{"compound": "Mn₂ZnN", "space_group": "C2/m", "method": "r2SCAN meta-GGA", "magnetization M [μ_B/atom]": 0.00}
{"compound": "Sr₈In₂Si", "space_group": "Immm", "method": "r2SCAN meta-GGA", "magnetization M [μ_B/atom]": 0.17}
{"compound": "Rb₂MnSiS₄", "space_group": "Fddd", "method": "r2SCAN+rVV10", "magnetization M [μ_B/atom]": 0.00}
{"compound": "Sc₆AgAl₂", "space_group": "P4₂/mnm", "method": "r2SCAN meta-GGA", "magnetization M [μ_B/atom]": 0.00}
{"compound": "Li₂CrHf₂S₆", "space_group": "C2/m", "method": "r2SCAN meta-GGA", "magnetization M [μ_B/atom]": 0.00}
{"compound": "MoNi₂Pt₉", "space_group": "P4/mmm", "method": "r2SCAN meta-GGA", "magnetization M [μ_B/atom]": 0.37}
{"compound": "Y₅Ga₂As", "space_group": "I4/mcm", "method": "r2SCAN meta-GGA", "magnetization M [μ_B/atom]": 0.04}
{"compound": "K₃CeF₈", "space_group": "Pm3̄m", "method": "r2SCAN meta-GGA", "magnetization M [μ_B/atom]": 0.08}
{"compound": "AgW2O2Br6", "space_group": "Cm", "method": "r2SCAN+U+rVV10", "magnetization M [μ_B/atom]": 0.00}
{"compound": "Rb₃Sr₂NpO₆", "space_group": "C2/m", "method": "r2SCAN+U", "magnetization M [μ_B/atom]": 0.17}
{"compound": "V₃Co₃Ga₂", "space_group": "Pn3̄m", "method": "r2SCAN meta-GGA", "magnetization M [μ_B/atom]": 0.33}
{"compound": "Na₃MnPu₂Te₆", "space_group": "C2/m", "method": "r2SCAN+rVV10", "magnetization M [μ_B/atom]": 1.17}
{"compound": "La₆TaO₁₂", "space_group": "R3̄", "method": "r2SCAN meta-GGA", "magnetization M [μ_B/atom]": 0.05}
{"compound": "UPH", "space_group": "P6̄m2", "method": "r2SCAN meta-GGA", "magnetization M [μ_B/atom]": 0.67}
{"compound": "ordered Sr₀.₅Ca₁.₅PuN₃", "space_group": "C2/m", "method": "r2SCAN meta-GGA", "magnetization M [μ_B/atom]": 0.50}
{"compound": "MnP2O8", "space_group": "C2/c", "method": "r2SCAN+U", "magnetization M [μ_B/atom]": 0.00}
{"compound": "Tl3VF6", "space_group": "R-3m", "method": "r2SCAN+U", "magnetization M [μ_B/atom]": 0.20}
{"compound": "CsPb₂VI₈", "space_group": "P1̄", "method": "r2SCAN+U+rVV10", "magnetization M [μ_B/atom]": 0.00}
{"compound": "Ba₆AsS₄", "space_group": "Cmcm", "method": "r2SCAN+rVV10", "magnetization M [μ_B/atom]": 0.09}
{"compound": "tau2-Cr₃Al₉Si", "method": "r2SCAN meta-GGA", "magnetization M [μ_B/atom]": 0.08}
{"compound": "Sc₁₁Mg₉Zn₄", "space_group": "Cmmm", "method": "r2SCAN meta-GGA", "magnetization M [μ_B/atom]": 0.00}
{"compound": "V₄ZnGaN₂", "space_group": "P6̄m2", "method": "r2SCAN meta-GGA", "magnetization M [μ_B/atom]": 0.00}
{"compound": "CoNi₅As", "space_group": "P4/mmm", "method": "r2SCAN meta-GGA", "magnetization M [μ_B/atom]": 0.00}
{"compound": "LaAcNpN4", "space_group": "I4mm", "method": "r2SCAN meta-GGA", "magnetization M [μ_B/atom]": 0.00}